DFT results

Within PBE, a substitutional Sb atom (SbC) in diamond (carbon) (1 in every 54 substituted) is found to have a length of lattice vector a of 3.646 Å, an average distance from the impurity site to the 4 nearest atoms of 1.898 Å and a lattice volume change on a per-atom basis of 6.185 %.
Within r2SCAN, Pb4SnS2Te3 (R-3m) is found to have a mean atomic volume of 30.9 A^3/atom.
Within SevenNet-0 (machine-learned potential), Ca4Bi2O (I4/mmm) is found to have a mean atomic volume of 27.2 A^3/atom.
Within r2SCAN+rVV10, the (11-20) surface of WMoN2 (P3m1) (8.7 Å film) is found to have a DOS within ~0.2 eV of EF of 0.521 states/eV per atom.
Within r2SCAN, the IrCoSi4(101) surface (P4/mmm) (6.4 Å thick) is found to have an electron work function of 5.15 eV.
Neutral H in an interstitial position (H_i) in rutile hafnia (supercell size: 24 atoms) was studied in LDA, where its displacement d_max of the most displaced host atom equals 0.386 Å.
Within LDA, the (100) surface of Ti3MoN2 (Imm2) (4.1 Å film) (remark: doubtful: it includes the strain energy of another functional's geometry) is found to have a surface energy of 2.27 J/m2.
the ordered Ga0.4Al0.6Sb(11-20) surface (R3m) (6.6 Å thick) was studied in SevenNet-0 (machine-learned potential), where its surface energy equals 0.40 J/m2.
L12 Ni3Pt (Pm-3m) was studied in PBEsol, where its formation energy per atom equals -0.07 eV atom⁻¹.
NiAuSn2 (P-3m1) was studied in r2SCAN (remark: doubtful: it includes the strain energy of another functional's geometry), where its formation energy per atom equals -0.20 eV atom⁻¹.
Within LDA, a neutral Te monovacancy (VTe) in PbCdSeTe (R3m) ((0001) biaxial strain ε = +3% (indexed on the ordered crystal's axes), 28 atoms per cell, elemental reference states) is found to have a defect formation enthalpy ΔHf of 1.89 eV.
ReRu3 (P6_3/mmc) was studied in PBE, where its mean atomic volume equals 14.0 A^3/atom.